Task: estimate the PBE result for Al2 Ga1 Ge1 Mn2 in P4mm (+1.6% biaxial strain in the (001) plane, other dimensions held) (remark: doubtful).
Answer: strain energy 5.898 meV per atom